CoNiRuSi6 (Imm2) was studied in GGA-PBE (remark: doubtful: it includes the strain energy of another functional's geometry), where its E_f equals -0.34 eV/atom.

Within GGA-PBEsol, orthorhombic ordered Sn0.25Si0.75O2 (Immm) is found to have a mean atomic volume of 9.0 A^3/atom.

FeAs4 (C2/c) was studied in GGA-PBEsol, where its elastic-constant Debye temperature TD equals 428.0 K.

Within HSE, orthorhombic ordered Mg0.25Cd0.75O (Amm2) is found to have a calculated band gap of 1.58 eV.